Simulation summary

* CsAg2I3 (space group Cmcm, no. 63): PBEsol mean electron effective mass 0.26 m_e
* Y2ScAlO6 (space group P-6m2, no. 187): r2SCAN mean electron effective mass 0.88 m_e
* Li5TaSe5 (space group C2/m, no. 12): PBE (remark: doubtful) mean electron effective mass 0.32 m_e
* SnSi2O6 (space group C222, no. 21): PBEsol mean electron effective mass 0.62 m_e
* Ba3ZrTi2O9 (space group P4mm, no. 99), ε_[100] = +1.2%, uniaxial: PBEsol mean electron effective mass 0.65 m_e
* GeSi11 (space group P3m1, no. 156): PBEsol (remark: doubtful: the gap is so narrow that the bands may be inverted) mean electron effective mass 0.28 m_e
* Sn3Si5 (space group C2/c, no. 15), ε_[100] = -1.2%, uniaxial: PBE (remark: doubtful) mean electron effective mass 0.16 m_e
* KScTi2O6 (space group Fm-3m, no. 225): PBE mean electron effective mass 0.59 m_e